Computed values

## CCHCHCHCHC adspecies on the Si termination of Mo₃Si(110)
r2SCAN+rVV10//rev-vdW-DF2 results
remark: the same calculation in rev-vdW-DF2 missed its lab check
ΔE_form (ref. CH₄(g) and H₂(g)): 7.93 eV

## N on O's site in amorphous InGaZnO4 (cooled at 3 K/ps), at an O site originally bonded to Ga at 1.84 Å, Ga at 1.86 Å, In at 2.20 Å, Fermi level at the conduction band minimum, against ½N2 and ½O2
HSE06 (relaxed in HSE06) results
remark: a learned potential made the glass; not checked against measurements, and a related check on crystals missed; one site in one model; includes a lasting rearrangement of the glass
defect formation energy, q = +1: 5.91 eV

## CH₃N(C)CH(O)CHN(C)CH₃ on Co(0001)
RPBE//rev-vdW-DF2 results
remark: the same calculation in rev-vdW-DF2 missed its lab check
E_form using CH₄, NH₃, H₂O and H₂ gases as references: 10.91 eV

## CN on Si-terminated tetragonal MoSi₂(112)
optB88-vdW//rev-vdW-DF2 results
remark: the same calculation in rev-vdW-DF2 missed its lab check
formation energy relative to CH₄(g), NH₃(g) and H₂(g): 2.14 eV

## cyclo-C(CHCH₂)CHCHCHCH adsorbed on Mo(110)
rev-vdW-DF2 results
remark: this method missed its lab check
ΔE_form (ref. CH₄(g) and H₂(g)): 4.48 eV

## an interstitial O2 molecule in amorphous In-Ga oxide (In:Ga = 1:1), mean over sites beside voids, Fermi level at the conduction band minimum, against O2 gas
HSE06 results
remark: a learned potential made the glass; not checked against measurements, and a related check on crystals missed; without dispersion
defect formation energy, q = 0: 1.25 eV
defect formation energy, q = -1: 0.59 eV
defect formation energy, q = -2: 0.09 eV

## CH₂CHCO on Rh(111)
RPBE//rev-vdW-DF2 results
remark: the same calculation in rev-vdW-DF2 missed its lab check
formation energy relative to CH₄(g), H₂O(g) and H₂(g): 4.18 eV

## CH₂CHCHC on Ir(211)
r2SCAN+rVV10//rev-vdW-DF2 results
remark: the same calculation in rev-vdW-DF2 missed its lab check
ΔE_form (ref. CH₄(g) and H₂(g)): 2.76 eV

## CH₂C(C)CH on N-terminated ε-TaN(101̄1)
r2SCAN+rVV10//rev-vdW-DF2 results
remark: the same calculation in rev-vdW-DF2 missed its lab check
ΔE_form (ref. CH₄(g) and H₂(g)): 4.41 eV

## F interstitial in amorphous In-Ga-O (In:Ga = 1:2), mean over 5 sites with 1 In + 1 Ga around the defect's anion, Fermi level at the conduction band minimum, against ½F2
HSE06 results
remark: a learned potential made the glass; not checked against measurements
defect formation energy, q = -1: -3.29 eV

## AlHCl adsorbed on Al/Co-terminated CoAl(110)
RPBE//rev-vdW-DF2 results
remark: the same calculation in rev-vdW-DF2 missed its lab check
formation energy with respect to solid Al and gas-phase HCl: -2.75 eV

## CH3CH2C adsorbed on Si-terminated ZrSi2(021) (axes c < a < b)
rev-vdW-DF2 results
remark: this method missed its lab check
ΔE_form (ref. CH₄(g) and H₂(g)): 1.95 eV

## O-site N dopant in amorphous InGaZnO (In/Ga/Zn = 5/1/3), at an O site with original Zn–O bonds of 1.91 and 1.98 Å and In–O bonds of 2.16 and 2.23 Å, E_F at the CBM, referenced to ½N₂ and ½O₂
HSE06 (relaxed in HSE06) results
remark: a learned potential made the glass; not checked against measurements, and a related check on crystals missed; one site in one model
defect formation energy, q = +1: 5.51 eV
defect formation energy, q = 0: 4.95 eV
defect formation energy, q = -1: 3.74 eV

## CH₃C(C)CCH₂ on Ru(0001)
r2SCAN+rVV10//rev-vdW-DF2 results
remark: the same calculation in rev-vdW-DF2 missed its lab check
ΔE_form (ref. CH₄(g) and H₂(g)): 4.15 eV

## chlorine substituting for oxygen in amorphous indium gallium oxide with In:Ga = 2:1, O site, pre-defect bonds 1.86/1.94 Å to Ga and 2.26 Å to In, E_F = E_C, vs. ½Cl₂ and ½O₂
HSE06 (relaxed in HSE06) results
remark: a learned potential made the glass; not checked against measurements; one site in one model; includes a lasting rearrangement of the glass
defect formation energy, q = -1: 3.83 eV

## SiCl(CH₃)₂ on W(110)
optB88-vdW//rev-vdW-DF2 results
remark: the same calculation in rev-vdW-DF2 missed its lab check; some starts fell apart, so it may be short-lived
E_form using CH₄, SiH₄, HCl and H₂ gases as references: -2.00 eV